Simulation summary

[r²SCAN] orthorhombic Ga₄ZrSc in Imm2, No. 44, Ta_Sc defect, 12.5% Ta: D(E) averaged from about 0.4 eV below to about 0.4 eV above E_F = 0.339 states/eV per atom
[PBEsol+SOC] (110) cubic Rh₂MnSc surface in Fm3̄m, No. 225, 4.4 Å film: work function Φ = 4.02 eV
[PBEsol] CdGdPd2 in Fm-3m: D(E) averaged from about 0.4 eV below to about 0.4 eV above E_F = 0.582 states/eV per atom, spin polarization ratio near the Fermi energy = -4.23 %, maximum site-projected spin moment = 6.813 μB
[r²SCAN] tetragonal Ga₂In₃Te₅ in I4/mmm, No. 139: D(E) averaged from about 0.2 eV below to about 0.2 eV above E_F = 0.409 states/eV per atom